Computed values

Q: What does r²SCAN give for Cd3Zn2TeSe4 in Imm2?
A: The theoretical band gap is 0.82 eV.

Q: What does r²SCAN+U give for SrBiVO5 in Pbca?
A: The volume is 16.1 Å³/atom.

Task: estimate the r²SCAN, against HSE06's band edges result for a Ni_Cu center in Ba2Cu3VS6 in C2/c.
Answer: defect's donor level, below the conduction-band bottom 0.97 eV, defect's deepest level, from the nearer band edge 0.59 eV, defect's acceptor level, above the valence-band top 1.41 eV, defect's classical barrier to capture 0.54 eV and peak energy of the acceptor's emission 0.73 eV

Q: What does r²SCAN give for TiMnGa2 in P4/mmm?
A: The largest atomic moment is 3.55 μB, the magnetisation is 0.59 T, the size of the spin polarisation at Fermi level is 15 % and the lead of parallel spins over the best other order is 46 meV per magnetic atom.